{"formula": "Ca1 Sr2 Zn9", "sg": "C2/m", "case": "neutral Zn-site vacancy (site 1 of 3), cell size N_atoms = 36", "xc": "DFT-r2SCAN", "DOS near E_F (about ±0.4 eV) [states/eV per atom]": 0.445}
{"formula": "Ga2AlPAs2", "sg": "C2", "case": "neutral Ga interstitial, 48-atom cell, from the pure elements", "xc": "rSCAN", "remark": "doubtful: it includes the strain energy of another functional's geometry", "formation energy [eV]": 3.5}